Computed values

[transition-state theory on ωB97M-V//r2SCAN+rVV10] amorphous SiO2 with 4.1 OH/nm², reaction O-H* + MoO2Br2 → O-MoOBr2(OH)*, 10 Pa gas pressure, 1.45 nm² cell (remark: r2SCAN+rVV10 missed its lab check on sticking probabilities; one patch of a glass that a learned potential made; the slab has a lower form; with estimated vibrations): log10 k_fwd (k_fwd in s⁻¹, adsorbed reactant) at 250 °C = 5.9
[rev-vdW-DF2] the reaction Mo(N(CH3)2)2* → Mo(CH3NCH2)(N(CH3)2)* + H* on Mo(110) (remark: this method puts whole depositions too far uphill): reaction energy with each species adsorbed separately = -0.77 eV